Computed values

When the (100) surface of LaYO2Te in I4mm (8.0 Å film) is calculated with DFT-HSE06, the ionization potential is 3.1 eV.
We ran DFT-r2SCAN on the (11-20) surface of MgPb2S2Se in P3m1 (10.1 Å film) and found that its ionization potential is 4.8 eV.